{"formula": "NbGe5", "sg": "P-1", "xc": "r²SCAN", "atomic volume [A^3/atom]": 20}
{"formula": "B2 AuZn", "sg": "Pm-3m, No. 221", "case": "(211) surface plane", "xc": "r²SCAN", "work function [eV]": 4.7}
{"formula": "CsRb2TlAt4", "sg": "P4/mmm", "xc": "r²SCAN+rVV10", "enthalpy of formation [eV/atom]": -1.3}
{"formula": "Fe2 Mg1 O8 Zn4", "sg": "R3m, No. 160", "xc": "r²SCAN+U", "atomic volume [A^3/atom]": 12}